Pt (Fm-3m), A step (close-packed, with a square microfacet) on the (111) surface, unreconstructed, one layer high, from the vicinal (335) surface with terraces 8.8 Å wide / RPBE on rescaled PBEsol geometries (remark: the same calculation in r2SCAN+rVV10 missed its lab check) / step formation energy per period 266 meV / step formation energy per length 94.2 meV/Å